Calculated properties

BaRh2Cu3 in P6/mmm
functional: DFT (PBEsol)
atomic volume: 16.1 Å³/atom

wurtzite zinc oxide, -1% strain applied along the [11-20] axis
functional: r2SCAN meta-GGA
cell length a: 3.238 Å
lattice constant c: 5.226 Å
ρ_calc: 5.737 g/cm³
average nearest-neighbor distance: 1.968 Å
minimum first-shell distance around Zn: 1.968 Å
longest Zn bond length in the first coordination shell: 1.976 Å
lab value: unstrained ZnO (P63mc): a = 3.25, c = 5.21 Å; unstrained ZnO (zincite, P63mc): density 5.6 g/cm³ (synthetic)

LaYAgZn in P4mm
functional: DFT (PBEsol)
atomic volume: 24.0 Å³/atom

CdGe2 in R-3m
functional: HSE06 hybrid DFT
computed VBM–CBM gap: 0.00 eV

TaRu4Al3 in Pmmm
functional: DFT (PBEsol)
B_0: 234 GPa

Y2CuO2 in I4/mmm
functional: r2SCAN meta-GGA
E_f: -2.51 eV atom⁻¹

Zr2GaN in P6_3/mmc
functional: DFT (PBEsol)
computed VBM–CBM gap: 0.00 eV

TaPdCu4 in F-43m
functional: EAM (force field)
atomic volume: 13.1 Å³/atom

InAl3Bi4 in P3m1, on the lattice of InAl3Sb4
functional: r2SCAN meta-GGA
wavenumber of the lowest-lying optical phonon at the Brillouin zone centre (negative if imaginary): 14.81 cm^-1

CaMg2S3 in Immm
functional: MS-B86bl
direction-averaged hole mass m_h (harmonic mean): 0.582 m₀

Ca2Rh3As in R-3m
functional: mBEEF
DOS near E_F (about ±0.2 eV): 0.476 states/eV per atom

In2Al2NAs3 in P3m1, lattice parameters set to In2Al2NP3 values
functional: PET-MAD-S 1.6 (machine-learned potential)
remark: without LO-TO splitting
top zone-centre optical mode: 567 cm^-1

Bi4Te4I3Cl in Cm
functional: PET-OMat-S+D3(BJ) (machine-learned potential)
B_0: 21 GPa

Cu3GeN in Pm-3m
functional: r2SCAN meta-GGA
ρ_calc: 7.429 g/cm³
average nearest-neighbor distance: 2.143 Å
cell length a: 3.957 Å
mean Cu-site bond distance (CN = 2): 1.979 Å

Na2HgSiS3Se in Cm
functional: SevenNet-0 (machine-learned potential)
remark: without LO-TO splitting
top zone-centre optical mode: 510 cm^-1

ordered Cd0.8Hg0.2Se in R3m
functional: HSE06 hybrid DFT
atomic volume: 29.1 Å³/atom